Calculations on orthorhombic zirconium titanium nitride (Zr$_2$TiN) (#71) with r2SCAN meta-GGA yield a C$_{44}$ of 84.4 GPa, a C$_{55}$ of 47.0 GPa and a C$_{66}$ of 77.3 GPa. Calculations on monoclinic Mg-Pt-Al compound Mg$_{17}$PtAl$_{11}$ (#8) with r2SCAN meta-GGA yield a C$_{44}$ of 38.1 GPa, a C$_{55}$ of 24.4 GPa, a C$_{66}$ of 24.8 GPa, a C$_{15}$ of -0.2 GPa, a C$_{25}$ of -4.8 GPa and a C$_{35}$ of 2.8 GPa. Calculations on Mg2CoSn2 (P21/m) with r2SCAN meta-GGA yield a C$_{44}$ of 42.2 GPa, a C$_{55}$ of 13.4 GPa, a C$_{66}$ of 20.5 GPa, a C$_{15}$ of 6.3 GPa, a C$_{25}$ of 3.4 GPa and a C$_{35}$ of -2.1 GPa. Calculations on orthorhombic La-Mg-Pt-Al compound LaMgPtAl (#36) with r2SCAN meta-GGA yield a C$_{11}$ of 138 GPa, a C$_{12}$ of 57.8 GPa, a C$_{13}$ of 66.0 GPa, a C$_{22}$ of 112 GPa, a C$_{23}$ of 45.8 GPa and a C$_{33}$ of 106 GPa. With r2SCAN meta-GGA, we obtain for monoclinic NbON (#12) a C$_{46}$ of -5.8 GPa. Calculations on orthorhombic zirconium aluminum germanide (Zr$_4$Al$_{11}$Ge) (#47) with r2SCAN meta-GGA yield a C$_{11}$ of 214 GPa, a C$_{12}$ of 67.7 GPa, a C$_{13}$ of 58.6 GPa, a C$_{22}$ of 211 GPa, a C$_{23}$ of 51.7 GPa and a C$_{33}$ of 211 GPa. With r2SCAN meta-GGA, we obtain for orthorhombic magnesium nickel antimonide (Mg$_4$NiSb) (#71) (remark: elastically unstable) a C$_{44}$ of 23.7 GPa, a C$_{55}$ of -18.0 GPa and a C$_{66}$ of -8.3 GPa. Calculations on monoclinic Na$_2$Tl$_2$B$_{10}$O$_{17}$ (#15) with r2SCAN meta-GGA yield a C$_{44}$ of 42.1 GPa, a C$_{55}$ of 24.6 GPa, a C$_{66}$ of 10.4 GPa, a C$_{15}$ of -19.9 GPa, a C$_{25}$ of 3.7 GPa and a C$_{35}$ of -28.7 GPa.